Simulation summary

EuBi3O4Br4 (P4mm)
functional: r2SCAN+rVV10
heat of formation: -1.65 eV per atom

Ca₂PoCl₂ (R-3m)
functional: rev-vdW-DF2
heat of formation: -2.09 eV per atom

V₂GaMn₃O₈ (P1)
functional: DFT-r2SCAN
heat of formation: -2.24 eV per atom

Y2O2(CN2) (P-3m1)
functional: DFT-r2SCAN
heat of formation: -2.40 eV per atom